Simulation summary

formula & symmetry & case & theory & electron affinity χ [eV] \\
\hline
Ca4N2BrI & R-3m & (11-20) surface, 5.6 Å film & rev-vdW-DF2 & 2.9 \\